First-principles data

RhHg₂ (P4/mmm, No. 123) / r2SCAN meta-GGA / σ_abs/V for a small spherical nanoparticle in water at λ = 400–700 nm: 25 μm²/μm³ / σ_abs/V for a small spherical nanoparticle in water at λ = 700–1350 nm: 8.3 μm²/μm³
Ce₃TaO₆Br₃ (P6₃/m, No. 176) / r²SCAN+U / intraband plasma frequency: 0.22 eV / square root of the mean-square Fermi velocity: 0.14 ×10⁵ m/s / ρ0λ product: 172 ×10⁻¹⁶ Ω m² / plasma frequency along the direction where it is lowest: 0.20 eV / ħω_p (max): 0.23 eV / product of resistivity and electron mean free path along the most favourable axis: 171 ×10⁻¹⁶ Ω m²
C₁₂H₁₂Br₄O₂ (C2/c, No. 15) / r²SCAN+rVV10 shifted to the HSE06 gap / refractive index at 589 nm nearly normal to the ab plane: 1.76 / nb(589 nm): 1.78 / index of refraction at 589 nm along a principal axis tilted 8° from a: 1.92
MnInPuCl₆ (P-31c, No. 163) / r²SCAN+U+rVV10 / magnitude of the spin contribution to the manganese magnetic moment in the presence of SOC: 4.49 Bohr magnetons / magnitude of the spin contribution to the plutonium magnetic moment in the presence of SOC: 4.55 Bohr magnetons
Gd₂CoSn₄ (Amm2, No. 38) / r2SCAN meta-GGA / average Bader charge of Gd: 1.46 e / average Bader charge of Co: -0.59 e / average Bader charge of Sn: -0.58 e
KLiRuBr₆ (P312, No. 149) / r²SCAN+rVV10 / distance between the nearest ruthenium and bromine atoms: 2.49 Å / distance between the nearest lithium and bromine atoms: 2.66 Å / distance between the nearest potassium and bromine atoms: 3.21 Å
C₆H₂₀N₆O₈Pt (P-1, No. 2) / r²SCAN+rVV10 / calculated minimum direct band gap: 3.57 eV / calculated Eg (with SOC): 3.47 eV
AuSe₂Br₆ (P-1, No. 2) / r²SCAN+rVV10 / energy above hull (E_hull): 42 meV atom⁻¹ / cohesion energy: 2.14 eV/atom / ρ_calc: 5.02 g/cm3 / formation energy per atom including spin-orbit coupling: -0.120 eV/atom